Relaxed structures from a DFT study of the ligand transfer O* + Htfac → O-H* + tfac* (tfac = trifluoroacetylacetonate), which hands tfac to a top Ti atom (originally bonded to 5 O) on bare rutile TiO2(110)

They can include metastable forms and reference structures, such as a clean host or a free molecule. Learned potentials proposed many of the starting structures, and made any amorphous part.

A slab (C5F3H17O80Ti36), relaxed in r2SCAN+rVV10 with the first 54 atoms held:
141
Lattice="10.9719 0 0 3.3121 10.4601 0 0 0 27.5" pbc="T T F"
H 0.693 0.504 6
H 3.074 2.247 6
H 5.455 3.991 6
H 7.835 5.734 6
H 10.216 7.477 6
H 12.597 9.221 6
H 6.201 1.511 6.433
O 2.484 1.582 6.391
O 4.865 3.325 6.391
H 8.581 3.255 6.433
H 10.962 4.998 6.433
O 7.245 5.068 6.391
H 2.371 6.741 6.433
O 9.626 6.812 6.391
H 4.751 8.485 6.433
O 12.007 8.555 6.391
H 7.132 10.228 6.433
O 3.415 10.299 6.391
O 6.676 0.872 7.001
O 9.057 2.615 7.001
O 11.438 4.358 7.001
O 2.846 6.102 7.001
O 5.227 7.845 7.001
O 7.608 9.588 7.001
Ti 0 0 8.27
Ti 5.486 0 8.27
O 9.032 0.152 8.27
O 4.321 1.591 8.27
Ti 2.381 1.743 8.27
Ti 7.867 1.743 8.27
O 11.413 1.895 8.27
O 6.701 3.335 8.27
Ti 4.761 3.487 8.27
Ti 10.247 3.487 8.27
O 2.821 3.639 8.27
O 9.082 5.078 8.27
Ti 1.656 5.23 8.27
Ti 7.142 5.23 8.27
O 5.202 5.382 8.27
O 11.463 6.821 8.27
Ti 4.037 6.973 8.27
Ti 9.523 6.973 8.27
O 7.583 7.125 8.27
O 2.871 8.565 8.27
Ti 6.417 8.717 8.27
Ti 11.903 8.717 8.27
O 9.963 8.869 8.27
O 5.252 10.308 8.27
O 6.676 0.872 9.538
O 9.057 2.615 9.538
O 11.438 4.358 9.538
O 2.846 6.102 9.538
O 5.227 7.845 9.538
O 7.608 9.588 9.538
O 2.409 1.732 10.319
O 4.766 3.458 10.307
O 7.163 5.216 10.294
O 9.546 6.962 10.301
O 11.923 8.703 10.298
O 3.348 10.456 10.303
Ti 5.998 4.266 11.441
Ti 13.179 9.527 11.438
O 8.646 0.696 11.538
Ti 1.285 0.816 11.506
Ti 3.623 2.525 11.528
O 7.122 2.765 11.55
O 4.812 5.925 11.539
Ti 8.394 6.023 11.451
O 7.193 7.662 11.541
Ti 10.786 7.772 11.462
O 9.577 9.409 11.544
O 4.746 1.022 11.583
O 11.02 2.441 11.556
O 2.43 4.184 11.561
O 9.502 4.514 11.552
O 11.884 6.259 11.552
O 3.296 8 11.551
O 5.676 9.738 11.57
Ti 6.734 0.806 11.675
Ti 9.109 2.554 11.669
Ti 11.491 4.298 11.676
Ti 2.902 6.041 11.668
Ti 5.281 7.783 11.673
Ti 7.664 9.52 11.681
O 4.797 3.501 12.836
O 7.161 5.219 12.825
O 9.538 6.965 12.84
O 11.92 8.71 12.838
O 3.309 10.444 12.831
O 2.388 1.727 12.871
O 6.732 0.837 13.525
O 9.065 2.6 13.522
O 11.446 4.364 13.523
O 2.865 6.099 13.518
O 5.255 7.81 13.526
O 7.646 9.526 13.525
Ti 0.004 0.011 14.62
Ti 4.745 3.49 14.647
Ti 7.166 5.211 14.608
Ti 9.546 6.954 14.629
Ti 11.927 8.704 14.626
O 4.339 1.597 14.8
Ti 2.437 1.674 14.76
O 11.43 1.834 14.887
O 2.881 3.607 14.88
O 5.221 10.297 14.908
O 9.07 0.091 14.981
Ti 7.886 1.736 14.993
O 6.714 3.38 14.992
Ti 10.271 3.463 14.991
O 9.083 5.106 14.959
Ti 1.674 5.221 14.984
O 5.267 5.341 14.957
O 11.453 6.843 14.973
Ti 4.047 6.98 14.984
O 7.64 7.065 14.989
O 2.853 8.584 14.958
Ti 6.447 8.684 15.006
O 10.015 8.811 14.98
Ti 8.83 10.436 14.996
O 6.667 0.897 16.075
O 9.079 2.608 16.071
O 11.496 4.299 16.074
O 2.881 6.069 16.067
O 5.246 7.817 16.081
O 7.609 9.604 16.067
O 2.415 1.822 16.869
O 4.844 3.199 17.017
H 5.812 3.284 17.067
H 5.209 5.828 17.675
C 2.15 2.616 17.776
C 4.209 3.989 17.905
F 11.061 1.444 17.977
C 2.913 3.724 18.23
C 4.996 5.104 18.471
C 0.889 2.29 18.614
F 11.167 3.384 18.939
H 2.444 4.381 18.948
H 5.952 4.74 18.861
H 4.456 5.614 19.263
F 1.285 1.703 19.765
